Simulation summary

Crystal & Case & Theory & Remark & Result \\
\hline
N$_{2}$H$_{4}$ adsorbed on the (111) surface of Ir precovered with 2.5 Me-amd per nm² & 1.61 nm² cell, Me-amd: N,N'-dimethylacetamidinate & optB88-vdW//rev-vdW-DF2 & the same calculation in rev-vdW-DF2 missed its lab check on clean surfaces & surface binding energy of the adsorbate, E$_{b}$ (negative if bound) -1.31 eV \\
HI surface species on a Ni$_{2}$Al$_{3}$(10$\bar{1}$1) slab with aluminum termination & - & RPBE//rev-vdW-DF2 & the same calculation in rev-vdW-DF2 missed its lab check; some starts fell apart, so it may be short-lived & surface binding energy of the adsorbate, E$_{b}$ (negative if bound) -0.06 eV \\
Mo((CH3)3CN)2Cl2 adsorbed on Mo(110) precovered with 9.1 CO per nm² & 1.75 nm² cell & r²SCAN+rVV10//rev-vdW-DF2 & the same calculation in rev-vdW-DF2 missed its lab check on clean surfaces; the surface itself rearranges; the layer rearranges into a higher form than its reference, and a lower one may exist; it may split as it lands; a ligand has nearly left the adsorbed molecule & surface binding energy of the adsorbate, E$_{b}$ (negative if bound) -3.12 eV \\
ethanethiol on the clean Ni(100) surface & non-dissociative adsorption, θ = 1.04 nm⁻² & r²SCAN+rVV10 & this method missed its lab check; at best metastable, as a reacted form is lower in r2SCAN+rVV10 & adsorption energy, negative when adsorption is favourable -1.87 eV \\
NH$_{3}$ on NH-precovered Rh(211) (9.4 NH/nm²) & in-plane cell area 1.07 nm² & optB88-vdW//rev-vdW-DF2 & the same calculation in rev-vdW-DF2 missed its lab check on clean surfaces & surface binding energy of the adsorbate, E$_{b}$ (negative if bound) -0.56 eV \\
SiMe3(NHSiMe3) adsorbed on amorphous HfO2 with 6.7 F per nm² & non-dissociative adsorption, θ = 0.84 nm⁻² & r²SCAN+rVV10 & not checked against measurements; one small patch, and a learned potential made the glass; the surface is metastable, as it has a lower form & adsorption energy, negative when adsorption is favourable -1.57 eV \\
MgCp2 adsorbed on bare GaN(10-10) & non-dissociative adsorption, θ = 1.01 nm⁻² & RPBE-D3//r²SCAN+rVV10 & not checked against measurements; partly dissociated, with a bond stretched by over 18% & adsorption energy, negative when adsorption is favourable -2.89 eV \\
F atom adsorbed on Ru(0001) at a F precoverage of 11.8 nm⁻² & in-plane cell area 1.02 nm² & r²SCAN+rVV10//rev-vdW-DF2 & the same calculation in rev-vdW-DF2 missed its lab check on clean surfaces & surface binding energy of the adsorbate, E$_{b}$ (negative if bound) -3.05 eV; change in E$_{ads}$ with respect to the pristine surface (positive = less strongly bound) 1.17 eV \\
GaMe3 adsorbed on diamond(111), with one H on each top C atom & non-dissociative adsorption, θ = 1.14 nm⁻² & ωB97M-V//r²SCAN+rVV10 & not checked against measurements & adsorption energy, negative when adsorption is favourable -0.52 eV \\
HCHO surface species on a NiAl(100) slab with aluminum termination & - & RPBE//rev-vdW-DF2 & the same calculation in rev-vdW-DF2 missed its lab check & surface binding energy of the adsorbate, E$_{b}$ (negative if bound) -2.04 eV; formation energy referenced to gas-phase CH$_{4}$, H$_{2}$O and H$_{2}$ 0.32 eV \\
SiH2Cl2 adsorbed on Ru/Si-terminated CsCl-type RuSi(110) precovered with 2.1 tmm per nm² & 0.97 nm² cell, tmm: trimethylenemethane & rev-vdW-DF2 & this method missed its lab check on clean surfaces; the surface itself rearranges; the layer rearranges into a higher form than its reference, and a lower one may exist; an adsorbed state may be short-lived; it may split as it lands & surface binding energy of the adsorbate, E$_{b}$ (negative if bound) -1.31 eV; change in E$_{ads}$ with respect to the pristine surface (positive = less strongly bound) 0.38 eV \\
TiCl$_{4}$(ads) on clean Ag(111) & non-dissociative adsorption, θ = 0.87 nm⁻² & rev-vdW-DF2 & the same calculation in r2SCAN+rVV10 missed its lab check & adsorption energy, negative when adsorption is favourable -0.55 eV \\